EAM (force field) run on Al3 Cu1 Ni1 (R3m, rhombohedral) (remark: doubtful: it relaxed to a cell whose proportions differ from the given one's by over 8%) finished: elastic constant C44 = 31.40 GPa, Poisson's ratio (Hill average) = 0.334, longitudinal speed of sound in a polycrystal = 5.403 km/s, transverse speed of sound in a polycrystal = 2.695 km/s, elastic Debye temperature = 367.7 K
PET-OMat-S (machine-learned potential) run on Ge3 Te4 (R3̄m, rhombohedral), Sn dopant on a Ge site (site 1 of 2), 1 out of 12 (remark: doubtful: it includes the strain energy of another functional's geometry) finished: substitution energy = -0.43 eV
HISS+SOC run on (110) Cu1 Rh1 Sn1 Ti1 surface (F4̄3m, cubic), slab thickness = 4.4 Å finished: work function = 4.39 eV
r2SCAN run on K3NbO2S2 (Fmm2), (110) surface, 17.2 Å film finished: ionization energy = 5.54 eV
SevenNet-0 (machine-learned potential) run on CaPd4Ga2Al (R-3m), neutral Pd vacancy (14-fold site), 32-atom cell, from the pure elements finished: formation energy = 1.68 eV
r2SCAN run on SnGeSi (Imma), (010) surface, 6.3 Å film, hydrogen-capped finished: calculated band gap = 0.57 eV
PBEsol run on Eu1 Pt2 Si2 (Fmmm, orthorhombic), neutral Si-on-Pt antisite, relative to the pure elements, supercell of 30 atoms finished: formation energy = 1.55 eV
HSE06 run on 2H-CuAlO₂, Mn dopant on an Al site, 1 out of 8 finished: calculated widest gap near the Fermi level = 1.976 eV, net spin moment of the cell = 4 μB, largest spin moment on one atom = 3.930 μB
r2SCAN+SOC run on NbMo4Pt2Cu (P-4m2), neutral Nb-on-Pt antisite, 32-atom cell, from the pure elements (remark: doubtful: it includes the strain energy of another functional's geometry) finished: formation energy = 1.08 eV
HISS run on (100) ordered Cd₀.₅Zn₀.₅O surface (Pna2₁, orthorhombic), slab thickness = 8.8 Å (remark: doubtful: it includes the strain energy of another functional's geometry) finished: surface energy = 0.90 J/m²
PBEsol run on Na5HCl4 (R-3m), (11-20) surface, 3.9 Å film finished: ionization energy = 5.03 eV
PBEsol run on (010) Fe5 Si1 surface (Cmmm, orthorhombic), slab thickness = 5.9 Å finished: work function = 5.22 eV
LDA run on (110) Ir1 Mg1 Ru1 Sn1 surface (F4̄3m, cubic), slab thickness = 4.4 Å finished: work function = 3.75 eV
HSE06 run on ZrNb2MoN4 (P3m1), (11-20) surface, 6.0 Å film finished: calculated band gap = 0.00 eV
LDA run on Ca3Zn2Si4 (C2/m) finished: density of states within about 0.2 eV of the Fermi level = 0.314 states/eV per atom
RS-DDH run on rock-salt PbSe, Pt dopant on a Pb site, 1 out of 16 (remark: doubtful) finished: net spin moment of the cell = 2 μB, largest spin moment on one atom = 0.855 μB
LDA run on Cu1 O4 Rh1 Zn1 (Imma, orthorhombic), Au dopant on a Zn site, 1 out of 4 finished: density of states within about 0.4 eV of the Fermi level = 0.625 states/eV per atom
r2SCAN run on Cu2 Hg1 Se2 Si1 Te2 (Fmm2, orthorhombic) finished: volume = 25.3 Å³ per atom
HSE06 run on Ag1 Fe2 Pd8, thin film exposing the (100) face, thickness ≈ 13 Å, indices referred to the ordered cell, Mn substituted for the outermost Fe finished: calculated band gap = 0.00 eV
mBEEF run on η-Ti₃Cu₃O finished: density of states within about 0.4 eV of the Fermi level = 0.863 states/eV per atom
LDA run on Se2 Te1 Zn3 (Imm2, orthorhombic), Sb dopant on a Se site, 1 out of 10 (remark: doubtful: it includes the strain energy of another functional's geometry) finished: substitution energy = 2.22 eV
MACE-MPA-0 (machine-learned potential) run on (001) Al2 Ge2 O7 surface (C2/c, monoclinic), slab thickness = 13.7 Å finished: surface energy = 1.13 J/m²
r2SCAN run on C2 Cr4 P1 Zn1 (P6̄m2, hexagonal) finished: density of states within about 0.4 eV of the Fermi level = 0.845 states/eV per atom
HSE12 run on H1 S2 Ta1 (R3m, rhombohedral), 2D slab, 2 monolayers finished: ionization energy = 7.04 eV
r2SCAN run on Al2 C1 Nb3 (P4₁32, cubic), Se dopant on a C site, 1 out of 4 finished: substitution energy = 1.58 eV
BLYP run on Bi1 Sb1 Sn1 Te4, neutral Sn-on-Sb antisite in a sheet, 28-site supercell (remark: doubtful) finished: work function = 4.77 eV
r2SCAN+SOC run on CaBi2F8 (I4/mmm), (100) surface, 8.4 Å film (remark: doubtful: it includes the strain energy of another functional's geometry) finished: surface energy = 0.31 J/m²
SevenNet-l3i5 (machine-learned potential) run on gamma′-Ni₃Al (Pm3̄m, cubic), Co dopant on an Al site, 1 out of 8 finished: substitution energy = 2.06 eV
r2SCAN run on Al8 Mn4 Y1 (I4/mmm, tetragonal), Fe dopant on a Mn site, dopant: Fe, 12.5% finished: density of states within about 0.4 eV of the Fermi level = 0.472 states/eV per atom, spin polarisation near the Fermi level = -38.92 %, net spin moment of the cell = 20.18 μB, largest spin moment on one atom = 2.977 μB
r2SCAN run on Mn1 Nb1 Rh6 (P4/mmm, tetragonal), W dopant on a Nb site, 1 out of 4 finished: lattice constant a = 5.422 Å, lattice constant c = 3.834 Å, mean distance from the doped site to its 12 nearest neighbours = 2.690 Å, change in volume per atom = -0.333 %
LDA run on K1 Sc1 Te4 (P4/nbm, tetragonal) finished: formation energy = -0.87 eV per atom
LDA run on NaAgAl2Se4 (I-4) finished: electron effective mass = 0.17 electron masses